DFT results

Crystal & Case & Theory & Remark & Result \\
\hline
substrate-free ZrO2 film 5 cation layers thick, cut parallel to the (111) plane of the monoclinic P21/c crystal & H2O adsorbed on both faces, 6 per 49 Å² on each & r2SCAN+rVV10 & not checked against measurements & E − E_ref (ref.: bulk monoclinic P21/c with isolated H2O at 0 K) -207.9 meV per cation \\
substrate-free Hf0.5Zr0.5O2 film 2 cation layers thick, cut parallel to the (001) plane of the monoclinic P21/c crystal & Hf/Zr alternating plane by plane, after adsorption of 2 H2O per side per 27 Å² cell & LDA on r2SCAN+rVV10 geometries & not checked against measurements & E − E_ref (ref.: bulk monoclinic P21/c with isolated H2O at 0 K) -313.7 meV per cation; bulk energy of the parent phase with respect to monoclinic P21/c bulk 0.3 meV per cation \\
a free-standing (110) film of 6 cation layers cut from tetragonal (P42/nmc) HfO2 & indexed on a 3.6 × 3.6 × 5.2 Å cell, with 3 H2O taken up on each face per 26 Å² cell & PBEsol on r2SCAN+rVV10 geometries & not checked against measurements & E − E_ref (ref.: bulk monoclinic P21/c with isolated H2O at 0 K) -50.4 meV per cation; bulk energy of the parent phase with respect to monoclinic P21/c bulk 134.8 meV per cation \\